1. CdCu2O3 in Pmmn, on the lattice of SrCu2O3: PBEsol density of states within about 0.4 eV of the Fermi energy 0.350 states/eV per atom
2. WTaSSe₃ in No. 164, P = 8 GPa: MN12-SX density of states within about 0.4 eV of the Fermi energy 0.264 states/eV per atom
3. intermetallic Ba₃La₆CoCu₂ in No. 163: PBEsol density of states within about 0.4 eV of the Fermi energy 1.509 states/eV per atom, Γ-point frequency of the computational cell's topmost phonon branch 145.8 cm^-1, ΔE relative to the P-31m ordered structure (67% unlike pairs) -2.788 meV atom⁻¹
4. intermetallic CuPdAu₇ in No. 162: vdW-DF-cx density of states within about 0.4 eV of the Fermi energy 0.342 states/eV per atom
5. Sc8Mn3SnN2 in Amm2, on the lattice of Sc8SnGe3N2: PBEsol density of states within about 0.4 eV of the Fermi energy 1.039 states/eV per atom, spin polarization around the Fermi energy -30.22 %, maximum spin magnetic moment on a single atom 3.427 Bohr magnetons
6. Fe5Co6In in Immm, -0.8% biaxial strain in the (001) plane: PBEsol density of states within about 0.4 eV of the Fermi energy 0.830 states/eV per atom, spin polarization around the Fermi energy -58.68 %, maximum spin magnetic moment on a single atom 2.789 Bohr magnetons, E(ε) − E(0) 1.770 meV atom⁻¹, average of the two in-plane principal stresses (tension taken as positive) -3.171 GPa
7. intermetallic Ni₅Cu₂Al₇ in No. 65: r2SCAN density of states within about 0.4 eV of the Fermi energy 0.305 states/eV per atom
8. GaAl₂Zn₃Au₃Hf₃ in No. 2: PBEsol density of states within about 0.4 eV of the Fermi energy 0.451 states/eV per atom
9. La2ScTe in Cmme: r2SCAN density of states within about 0.4 eV of the Fermi energy 1.192 states/eV per atom
10. Ga₂Al₆P₆BiSb in No. 8, P = 1.5 GPa: PBEsol (remark: doubtful: the average over energy may be far from the value at the Fermi level itself, and can even change the other way) density of states within about 0.4 eV of the Fermi energy 0.123 states/eV per atom
11. intermetallic Pd₂Sn in No. 36: HSE06 density of states within about 0.4 eV of the Fermi energy 0.327 states/eV per atom
12. Ti3W3CN5 in P3m1: HSE06 density of states within about 0.4 eV of the Fermi energy 0.324 states/eV per atom
13. intermetallic HfTiNi in No. 62: r2SCAN (remark: doubtful: the average over energy may be far from the value at the Fermi level itself, and can even change the other way) density of states within about 0.4 eV of the Fermi energy 0.822 states/eV per atom
14. Ga₃B₂SbN₃As₃ in No. 157: LAK density of states within about 0.4 eV of the Fermi energy 0.209 states/eV per atom
15. intermetallic Sc₂CrCu₉ in No. 123: PBEsol+SOC density of states within about 0.4 eV of the Fermi energy 0.657 states/eV per atom, maximum spin magnetic moment on a single atom 3.394 Bohr magnetons, maximum absolute site-resolved orbital moment m_orb 0.017 Bohr magnetons
16. titanium molybdenum tantalum sulfide (TiMo₂TaS₈) in No. 187, [1-100] axis strained uniaxially by +1.6%: WC density of states within about 0.4 eV of the Fermi energy 0.303 states/eV per atom